Computed values

Within MS1, orthorhombic SrSO (No. 44) (fixed CaSO cell) is found to have a calculated smallest direct gap of 2.215 eV. Within r2SCAN+D3(BJ), cubic SiCl4 (No. 217) (at a pressure of 0.5 GPa) is found to have a calculated smallest direct gap of 6.496 eV. Within GLLB-SC, orthorhombic HgCd2S2Se (No. 44) is found to have a calculated smallest direct gap of 1.030 eV. monoclinic GaMgSiN3 (No. 9) was studied in HSE06, where its calculated smallest direct gap equals 5.071 eV and its median energy of the optical transitions equals 10.16 eV. Within PBEsol+D3(BJ), C8H8N2O2 (C2/c) (at 4.5 GPa) is found to have a calculated smallest direct gap of 2.488 eV. C6H8N2O2Se (P21/c) was studied in vdW-DF-C09, where its calculated smallest direct gap equals 2.503 eV. tetragonal yttrium indium gallium nitride Y2InGa2N5 (No. 107) was studied in r²SCAN, where its calculated smallest direct gap equals 0.920 eV. Within PBEsol+D3(BJ), orthorhombic AlInPSb (No. 17) is found to have a calculated smallest direct gap of 0.249 eV. trigonal Y2H2FBr3 (No. 156) was studied in MN12-SX, where its calculated smallest direct gap equals 4.823 eV. Within PBE0, RbK2Cu3P2 (R-3m) (+2.25% uniaxial strain along [11-20], other dimensions held) is found to have a calculated smallest direct gap of 2.796 eV, an energy relative to the unstrained cell of 1.588 meV/atom and a uniaxial stress, positive in tension of 0.899 GPa. Within HSE06, triclinic Cd2As2O7 (No. 2) (fixed Mg2As2O7 cell) is found to have a calculated smallest direct gap of 3.865 eV and a median energy of the optical transitions of 11.59 eV. Within HSE06, monoclinic C4H7I2NSe2 (No. 9) is found to have a calculated smallest direct gap of 3.204 eV and a hole mass (harmonic mean over directions) of 4.703 m_e.